Computed values

Crystal & Symmetry & Theory & Result \\
\hline
La2ZrSe5 & Pnma & r2SCAN+rVV10 & rms displacement along one axis at 298 K (La) 0.089 Å; rms displacement along one axis at 298 K (Zr) 0.083 Å; rms displacement along one axis at 298 K (Se) 0.090 Å \\
La$_3$UO$_6$Cl$_3$ & P6$_3$/m & r2SCAN & rms displacement along one axis at 298 K (La) 0.081 Å; rms displacement along one axis at 298 K (U) 0.069 Å; rms displacement along one axis at 298 K (O) 0.091 Å; rms displacement along one axis at 298 K (Cl) 0.109 Å \\
cesium hydrosulfide & I4/m & r2SCAN+rVV10 & rms displacement along one axis at 298 K (Cs) 0.155 Å; rms displacement along one axis at 298 K (H) 0.212 Å; rms displacement along one axis at 298 K (S) 0.153 Å \\
KNaCdO$_2$ & C2/c & r2SCAN & rms displacement along one axis at 298 K (K) 0.169 Å; rms displacement along one axis at 298 K (Na) 0.128 Å; rms displacement along one axis at 298 K (Cd) 0.119 Å; rms displacement along one axis at 298 K (O) 0.130 Å \\
Nd$_2$Fe$_2$O$_3$Se$_2$ & I4/mmm & r2SCAN & rms displacement along one axis at 298 K (Nd) 0.076 Å; rms displacement along one axis at 298 K (Fe) 0.102 Å; rms displacement along one axis at 298 K (O) 0.095 Å; rms displacement along one axis at 298 K (Se) 0.091 Å \\
CaMn$_2$F$_6$ & P4$_2$/mnm & r2SCAN+U & rms displacement along one axis at 298 K (Ca) 0.102 Å; rms displacement along one axis at 298 K (Mn) 0.095 Å; rms displacement along one axis at 298 K (F) 0.130 Å \\
BaIn(BO$_3$)F$_2$ & P6$_3$/m & r2SCAN & rms displacement along one axis at 298 K (Ba) 0.103 Å; rms displacement along one axis at 298 K (In) 0.090 Å; rms displacement along one axis at 298 K (B) 0.091 Å; rms displacement along one axis at 298 K (O) 0.105 Å; rms displacement along one axis at 298 K (F) 0.133 Å \\
Fe$_4$OF$_6$ & P4$_2$/nmc & r2SCAN+U & rms displacement along one axis at 298 K (Fe) 0.087 Å; rms displacement along one axis at 298 K (O) 0.084 Å; rms displacement along one axis at 298 K (F) 0.107 Å \\
Sr2WN3 & P-1 & r2SCAN & rms displacement along one axis at 298 K (Sr) 0.090 Å; rms displacement along one axis at 298 K (W) 0.068 Å; rms displacement along one axis at 298 K (N) 0.101 Å \\
CsAgBr$_2$ & P4/nmm & r2SCAN+rVV10 & rms displacement along one axis at 298 K (Cs) 0.189 Å; rms displacement along one axis at 298 K (Ag) 0.194 Å; rms displacement along one axis at 298 K (Br) 0.202 Å \\
CsWCl6 & C2/c & r2SCAN+U+rVV10 & rms displacement along one axis at 298 K (Cs) 0.166 Å; rms displacement along one axis at 298 K (W) 0.130 Å; rms displacement along one axis at 298 K (Cl) 0.165 Å \\
Ra2H2Te & I4/mmm & r2SCAN+rVV10 & rms displacement along one axis at 298 K (Ra) 0.114 Å; rms displacement along one axis at 298 K (H) 0.175 Å; rms displacement along one axis at 298 K (Te) 0.119 Å \\
vivianite-type Ni$_3$(PO$_4$)$_2$·8H$_2$O & - & r2SCAN+U+rVV10 & rms displacement along one axis at 298 K (Ni) 0.080 Å; rms displacement along one axis at 298 K (H) 0.157 Å; rms displacement along one axis at 298 K (P) 0.073 Å; rms displacement along one axis at 298 K (O) 0.098 Å \\
Ba$_4$PtO$_6$ & R$\bar{3}$c & r2SCAN & rms displacement along one axis at 298 K (Ba) 0.090 Å; rms displacement along one axis at 298 K (Pt) 0.065 Å; rms displacement along one axis at 298 K (O) 0.093 Å \\
CaCoP2O7 & P-1 & r2SCAN+U & rms displacement along one axis at 298 K (Ca) 0.105 Å; rms displacement along one axis at 298 K (Co) 0.081 Å; rms displacement along one axis at 298 K (P) 0.071 Å; rms displacement along one axis at 298 K (O) 0.094 Å \\
LaScSe$_3$ & Pnma & r2SCAN+rVV10 & rms displacement along one axis at 298 K (La) 0.095 Å; rms displacement along one axis at 298 K (Sc) 0.091 Å; rms displacement along one axis at 298 K (Se) 0.089 Å \\
Y$_2$BiIrO$_8$ & Cmmm & r2SCAN & rms displacement along one axis at 298 K (Y) 0.072 Å; rms displacement along one axis at 298 K (Bi) 0.066 Å; rms displacement along one axis at 298 K (Ir) 0.054 Å; rms displacement along one axis at 298 K (O) 0.089 Å \\
nickel chromite & Ima2 & r2SCAN+U & rms displacement along one axis at 298 K (Ni) 0.070 Å; rms displacement along one axis at 298 K (Cr) 0.059 Å; rms displacement along one axis at 298 K (O) 0.070 Å \\
BiNiTaO$_6$ & P4$_2$nm & r2SCAN+U & rms displacement along one axis at 298 K (Bi) 0.062 Å; rms displacement along one axis at 298 K (Ni) 0.067 Å; rms displacement along one axis at 298 K (Ta) 0.064 Å; rms displacement along one axis at 298 K (O) 0.080 Å \\
Sr$_2$ZnP$_2$ & Ibam & r2SCAN+rVV10 & rms displacement along one axis at 298 K (Sr) 0.101 Å; rms displacement along one axis at 298 K (Zn) 0.099 Å; rms displacement along one axis at 298 K (P) 0.094 Å \\
Sm2O2S & P-3m1 & r2SCAN & rms displacement along one axis at 298 K (Sm) 0.064 Å; rms displacement along one axis at 298 K (O) 0.076 Å; rms displacement along one axis at 298 K (S) 0.076 Å \\
aragonite-type barium carbonate & - & r2SCAN & rms displacement along one axis at 298 K (Ba) 0.096 Å; rms displacement along one axis at 298 K (C) 0.097 Å; rms displacement along one axis at 298 K (O) 0.120 Å \\
ordered In$_{0.125}$Al$_{0.875}$N & Cm & r2SCAN & rms displacement along one axis at 298 K (In) 0.059 Å; rms displacement along one axis at 298 K (Al) 0.057 Å; rms displacement along one axis at 298 K (N) 0.060 Å \\
orthorhombic dicalcium silicide & - & r2SCAN & rms displacement along one axis at 298 K (Ca) 0.117 Å; rms displacement along one axis at 298 K (Si) 0.107 Å \\